Calculated properties

With hybrid DFT (HSE06), we obtain for the sulfur-vacancy pair (S_P–V_Ga) in cubic GaP (charge 0, spin 1, about C3v symmetry, nucleus: P with 4 Ga at 2.36 to 2.37 Å, 3.91 Å from the atom with the most spin, mean of 3 alike) (remark: the isotropic part lacks core polarization) an isotropic ³¹P hyperfine coupling a of 10.4 MHz and an axial ³¹P hyperfine coupling b (A∥ = a + 2b) of 6.21 MHz.